First-principles data

Calculations on H_i in a-InGaZnO4 (168-atom sample no. 7) with r2SCAN + transition-state theory (remark: a learned potential made the glass; not checked against measurements) yield a ratio of the proton's diffusivity to the deuteron's (at 100 °C) of 2.3, a ratio of the proton's diffusivity to the deuteron's (at 200 °C) of 2.0, a ratio of the proton's diffusivity to the deuteron's (at 300 °C) of 1.8 and a ratio of the proton's diffusivity to the deuteron's (at 400 °C) of 1.7.